## magnesium manganese oxide (MgMnO2) (space group C2/m), neutral Mg vacancy (VMg), 32-atom simulation cell
r2SCAN meta-GGA results
average nearest-neighbor outward relaxation at the defect site: 0.259 Å
maximum host-atom displacement: 0.323 Å

## Ta-Nb compound Ta2Nb5, film with its surfaces parallel to the (0001) planes, t_film ≈ 13 Å, surface ∥ parent {111}_cubic, outermost Ta → Mo
MS-B86bl results
E_vac − E_F: 3.99 eV

## IrNiSe4 (space group C2/m), Te substituting for Se (next to 2 Ir and 1 Ni), 1 in 24
vdW-DF-cx results
density of states N(E) averaged over approximately E_F ± 0.4 eV: 0.477 states/eV per atom

## Ti5Au2Al (space group I4/mmm)
HSE06 hybrid DFT results
remark: doubtful: it includes the strain energy of another functional's geometry
formation energy per atom: -0.33 eV per atom